Simulation summary

Task: estimate the DFT (r2SCAN) result for Pt migration by the vacancy mechanism in RuAl in Pm-3m (on Al's site, paired with a vacancy of Al) (remark: a structure wasn't relaxed in its final electronic state).
Answer: Q_Bader(Pt), lowest-energy state -0.73 e, Pt magnetic moment in the lowest-energy configuration 0.02 μB, defect relaxation volume in the ground state 0.2 Å^3, shortest Pt–Ru interatomic distance in the most stable configuration 2.57 Å and shortest Pt–Al interatomic distance in the most stable configuration 2.84 Å